Calculated properties

1. η2-CuAl(001) (Al/Cu-terminated, axes b < c < a) with an adlayer of O atoms, 1.23 nm² of surface per periodic cell: rev-vdW-DF2 (remark: not checked against measurements; the surface itself rearranges; lies above a mixture of thinner and denser layers in rev-vdW-DF2) E_form per adsorbate (mean, 4.1 nm⁻², O₂(g) reference) -3.89 eV
2. Cl overlayer of adatoms on Al-terminated NiAl(100), 1.0 nm² of surface per periodic cell: rev-vdW-DF2 (remark: not checked against measurements) E_form per adsorbate (mean, 10.0 nm⁻², Cl₂(g) reference) -2.54 eV, E_form per adsorbate (mean, 12.1 nm⁻², Cl₂(g) reference) -2.16 eV
3. adlayer of CH₃O on the Al-terminated (110) facet of ZrAl₃ in the D0₂₃ structure, 1.47 nm² of surface per periodic cell: optB88-vdW//rev-vdW-DF2 (remark: not checked against measurements) average formation energy ΔE_form per adsorbed species at 0.7 adsorbates/nm², with gaseous CH₄, H₂O and H₂ as references -0.77 eV, average formation energy ΔE_form per adsorbed species at 2.7 adsorbates/nm², with gaseous CH₄, H₂O and H₂ as references -0.71 eV, average formation energy ΔE_form per adsorbed species at 4.1 adsorbates/nm², with gaseous CH₄, H₂O and H₂ as references -0.62 eV, average formation energy ΔE_form per adsorbed species at 5.4 adsorbates/nm², with gaseous CH₄, H₂O and H₂ as references -0.53 eV
4. an adlayer of acac on Ir(100), 1.86 nm² cell, acac: acetylacetonate: optB88-vdW//rev-vdW-DF2 (remark: not checked against measurements; a forced packing, past saturation) average formation energy ΔE_form per adsorbed species at 5.4 adsorbates/nm², with gaseous CH₄, H₂O and H₂ as references 5.30 eV
5. an adlayer of CN on Al/Ru-terminated RuAl(110), 1.01 nm² cell: rev-vdW-DF2 (remark: not checked against measurements) average formation energy ΔE_form per adsorbed species at 1.0 adsorbates/nm², with gaseous CH₄, NH₃ and H₂ as references 1.73 eV, average formation energy ΔE_form per adsorbed species at 3.0 adsorbates/nm², with gaseous CH₄, NH₃ and H₂ as references 1.78 eV, average formation energy ΔE_form per adsorbed species at 3.9 adsorbates/nm², with gaseous CH₄, NH₃ and H₂ as references 1.77 eV, average formation energy ΔE_form per adsorbed species at 5.9 adsorbates/nm², with gaseous CH₄, NH₃ and H₂ as references 1.87 eV, average formation energy ΔE_form per adsorbed species at 7.9 adsorbates/nm², with gaseous CH₄, NH₃ and H₂ as references 1.93 eV, average formation energy ΔE_form per adsorbed species at 9.9 adsorbates/nm², with gaseous CH₄, NH₃ and H₂ as references 2.36 eV
6. an adlayer of atomic Cu on Al/Cu-terminated θ-CuAl2(101), 1.41 nm² cell: rev-vdW-DF2 (remark: not checked against measurements; the surface itself rearranges; at best metastable in rev-vdW-DF2; lies above a mixture of thinner and denser layers in rev-vdW-DF2; may be far too high, as forms that rebuild the surface were set aside) mean formation energy per adsorbate under Cu-rich conditions (μ_Cu of the bulk solid) at 14.9 nm⁻² 0.17 eV, mean formation energy per adsorbate under Cu-rich conditions (μ_Cu of the bulk solid) at 21.3 nm⁻² 0.09 eV
7. C overlayer of adatoms on Al-terminated Ni₂Al₃(101̄1), 1.21 nm² of surface per periodic cell: rev-vdW-DF2 (remark: not checked against measurements; lies above a mixture of thinner and denser layers in rev-vdW-DF2) ΔEf per adsorbate at 5.0 nm^-2 vs. CH₄(g) and H₂(g), mean 1.70 eV
8. HCOO-covered Rh(100), 1.16 nm² of surface per periodic cell: rev-vdW-DF2 average formation energy ΔE_form per adsorbed species at 0.9 adsorbates/nm², with gaseous H₂O, CH₄ and H₂ as references 1.02 eV, average formation energy ΔE_form per adsorbed species at 2.6 adsorbates/nm², with gaseous H₂O, CH₄ and H₂ as references 1.00 eV, average formation energy ΔE_form per adsorbed species at 4.3 adsorbates/nm², with gaseous H₂O, CH₄ and H₂ as references 0.98 eV, average formation energy ΔE_form per adsorbed species at 5.2 adsorbates/nm², with gaseous H₂O, CH₄ and H₂ as references 0.98 eV, average formation energy ΔE_form per adsorbed species at 6.9 adsorbates/nm², with gaseous H₂O, CH₄ and H₂ as references 1.01 eV, average formation energy ΔE_form per adsorbed species at 7.7 adsorbates/nm², with gaseous H₂O, CH₄ and H₂ as references 1.29 eV